Computed values

crystal, symmetry, functional, ρλ product along the least favorable axis [×10⁻¹⁶ Ω m²]
Sc3Fe2Ge3, No. 63, r2SCAN, 141
Sr3Pd3Ga2, No. 63, r2SCAN, 52.9
VCrInC, P-3m1, r2SCAN, 234
In6GaSn, No. 2, r2SCAN, 10.4